Simulation summary

Sr3PbO4 [Pm-3m] by LDA (VWN) -> electron effective mass 0.32 mₑ
Ag4NpO5 [I4/m, #87] by BEEF-vdW -> stiffness matrix element C33 184.0 GPa, stiffness matrix element C44 24.53 GPa, Poisson's ratio ν_H in the Hill approximation 0.361, longitudinal wave velocity of the polycrystalline aggregate 3.443 km/s, transverse wave speed c_T in a polycrystalline solid 1.604 km/s, elastic Debye temperature θ_D 215.7 K